Calculated properties

Task: estimate the r2SCAN + one-dimensional multiphonon theory with HSE06 coupling result for the C_O-Li_i complex in low quartz (SiO2) (total magnetic moment 2 μB for q = +1 and 1 μB for q = 0, metastable configuration at q = 0) (remark: the pair isn't bound at some charges; such values missed their lab check badly, and real capture can be far faster).
Answer: σp (direct multiphonon, 300 K, q = 0) 4.2e-18 cm²

Q: What does HSE06 + one-dimensional multiphonon theory give for the C_O-H_i complex in HfZrO4 [#7] (1Hf+2Zr-coordinated O site (mean 2.11 Å), net spin polarization 0 μB in the +3 charge state and 1 μB in the +2 charge state, +2 state taken in its metastable configuration) (remark: it has rearranged away from the named sites; one charge is never the lowest (negative U); the carrier changes its orbital on the way; the host also self-traps holes; depends on where the coupling is taken; such values missed their lab check badly, and real capture can be far faster)?
A: The σp (direct multiphonon, 300 K, q = +2) is 1.8e-19 cm², the σp (direct multiphonon, 150 K, q = +2) is 1.1e-20 cm², the σp (direct multiphonon, 450 K, q = +2) is 7.7e-19 cm², the hole capture coefficient Cp at room temperature by direct multiphonon capture, initial charge state +2 is 1.3e-12 cm³/s and the Ea of the hole-capture cross-section σp(T) around 300 K (initial charge state q = +2) is 0.10 eV.

Task: estimate the DD-r2SCAN + one-dimensional multiphonon theory with HSE06 coupling result for Mg on Si's site next to interstitial F in 4H-SiC [P63mc] (on the hexagonal site of Si, net spin 1 μB at charge -2 and 0 μB at charge -3) (remark: one charge is never the lowest (negative U); the pair isn't bound at some charges; such values missed their lab check badly, and real capture can be far faster).
Answer: direct NMP electron capture cross section, 300 K, charge state -2 1.2e-20 cm²

Q: What does HSE06 + one-dimensional multiphonon theory give for N on O's site in α-quartz GeO2 [P3121] (net spin 2 μB at charge +1 and 1 μB at charge 0) (remark: the same atoms are lower as another defect; from an extrapolated curve; near or past the s-wave limit, so it only shows fast capture; such values missed their lab check badly, and real capture can be far faster)?
A: The σp (direct multiphonon, 300 K, q = 0) is 7.8e-15 cm², the σp (direct multiphonon, 150 K, q = 0) is 1.2e-14 cm², the σp (direct multiphonon, 450 K, q = 0) is 5.7e-15 cm², the hole capture coefficient Cp at room temperature by direct multiphonon capture, initial charge state 0 is 2.9e-08 cm³/s and the Ea of the hole-capture cross-section σp(T) around 300 K (initial charge state q = 0) is -0.02 eV.

Q: What does r2SCAN + one-dimensional multiphonon theory with HSE06 coupling give for Au on Zr's site in monoclinic ZrO2 [P21/c] (net spin 0 μB at charge -1 and 1 μB at charge -2) (remark: from an extrapolated curve; depends on where the coupling is taken; such values missed their lab check badly, and real capture can be far faster)?
A: The direct NMP electron capture cross section, 300 K, charge state -1 is 2.4e-18 cm².

Task: estimate the HISS + one-dimensional multiphonon theory with HSE06 coupling result for the Ge_Si-Hf_Si complex in β-Si3N4 (N↑ − N↓ equivalent to 0 μB at q = 0 and 1 μB at q = -1) (remark: one charge is never the lowest (negative U); the pair isn't bound at some charges; such values missed their lab check badly, and real capture can be far faster).
Answer: direct NMP electron capture cross section, 300 K, charge state 0 1.2e-14 cm²

Task: estimate the DD-r2SCAN + one-dimensional multiphonon theory with HSE06 coupling result for the point defect Ta_i in wurtzite GaN (total magnetic moment 1 μB for q = +4 and 0 μB for q = +3, metastable configuration at q = +4) (remark: the same atoms are lower as another defect; an unsure charge correction; from an extrapolated curve; other routes probably dominate; such values missed their lab check badly, and real capture can be far faster).
Answer: direct NMP electron capture cross section, 300 K, charge state +4 7.4e-24 cm²

Task: estimate the HISS + one-dimensional multiphonon theory with HSE06 coupling result for the point defect Mn_In in c-In2O3 (In site type: 6 × O at mean 2.18 Å, spin polarization 3 μB at q = +1 and 4 μB at q = 0, metastable minimum used for q = 0) (remark: the carrier changes its orbital on the way; the host also self-traps holes; such values missed their lab check badly, and real capture can be far faster).
Answer: σp (direct multiphonon, 300 K, q = 0) 7.3e-17 cm²